According to r²SCAN, AgScS₂ [R3m, no. 160] has a strongest Raman line above 50 cm⁻¹ of 199 cm⁻¹, a scattering efficiency of the strongest Raman line above 50 cm⁻¹ of 672.5 10⁻⁹ per cm and steradian, a scattering efficiency of all the Raman lines above 50 cm⁻¹, longitudinal ones aside of 1702.3 10⁻⁹ per cm and steradian, a share of the strongest Raman line in the spectrum's area of 40 % and a highest vibration at Γ, without the longitudinal shift of 367 cm⁻¹.